With MACE-MPA-0 (machine-learned potential), we obtain for Pd₄Mn₅ (Immm) (remark: not the ground state) a volume of 15.0 Å^3/atom.